First-principles data

Compound & Symmetry & Method & Magnetization [T] & Spin polarisation at the Fermi level [%] \\
\hline
PaOI & C2/m & r2SCAN+rVV10 & 0.16 & 100 \\